trigonal MgLaNi₂P₂ in P-3m1
functional: N12
remark: doubtful: it includes the strain energy of another functional's geometry
formation energy: -0.98 eV per atom

Co3SiGe3 in Cm
functional: DFT-PBEsol
formation energy: -0.27 eV per atom

trigonal BaCuTeO₆ in P312
functional: DFT-r2SCAN
formation energy: -1.44 eV per atom

monoclinic Sr₂Mg₃CdSb₂Bi₂ in Cm
functional: PET-OMat-S (machine-learned potential)
formation energy: -0.60 eV per atom

orthorhombic Ti₁₅In₆BiAs₂ in Fmmm
functional: DFT-HSE06
remark: doubtful: it includes the strain energy of another functional's geometry
formation energy: -0.32 eV per atom

monoclinic Y₅Ge₄ in C2/m
functional: MACE-MPA-0 (machine-learned potential)
formation energy: -0.82 eV per atom

tetragonal Ga₂Se₅ in I4/m
functional: PET-MAD-S 1.6 (machine-learned potential)
formation energy: -0.46 eV per atom

cubic MgCd₃Ir₄Rh₄Al₄ in P-43m
functional: PET-OMat-S (machine-learned potential)
formation energy: -0.48 eV per atom